First-principles data

Pu3 Si2 (space group P2$_{1}$/c)
functional: DFT-r2SCAN
n(Pu 6d) per atom summed over filled states: 2.3
occupied Pu 6d band centre relative to E$_{F}$: -2.25 eV
n(Pu 5f) per atom summed over filled states: 5.3
occupied Pu 5f band centre relative to E$_{F}$: -1.12 eV
n(Si 3p) per atom summed over filled states: 2.6
occupied Si 3p band centre relative to E$_{F}$: -2.23 eV

Sc1 Se2 Y1 (space group R3m)
functional: DFT-r2SCAN
spectral width of the hyperbolic regime: 0.00 eV
mean imaginary part of the interband dielectric function from 800 to 2500 nm: 39

Al1 Ir5 Ti4 (space group P4/mmm)
functional: DFT-r2SCAN
ε′(633 nm): 12
optical dielectric constant (imaginary part, 633 nm): 15

La3 Ni6 Pt1 Rh2 (space group R-3m)
functional: DFT-r2SCAN
n(Rh 4d) per atom summed over filled states: 8.3
occupied Rh 4d band centre relative to E$_{F}$: -2.58 eV
n(Pt 5d) per atom summed over filled states: 8.9
occupied Pt 5d band centre relative to E$_{F}$: -3.86 eV

Mo2 Nb1 W3 (space group Imma)
functional: DFT-r2SCAN
density of states at the Fermi level: 0.40 per eV per atom

Ag1 Li1 S4 Tl2 (space group I-4)
functional: r2SCAN+rVV10 shifted to the HSE06 gap
refractive index n (λ → ∞): 2.70
electronic part of the relative permittivity (ε$_{el}$): 7.28
refractive index n (λ = 589 nm): 2.98
optical birefringence (λ → ∞): 0.028
birefringence at 589 nm: 0.035
E$_{onset}$ (direct absorption, α = 1/μm): 1.30 eV

CaNi4As2 (space group P42/mnm)
functional: DFT-r2SCAN
average volume per atom: 14 A^3/atom

Au2 Pd2 Sn4 Sr3 (space group Immm)
functional: DFT-r2SCAN
ρλ product along the least favorable axis: 41.3 ×10⁻¹⁶ Ω m²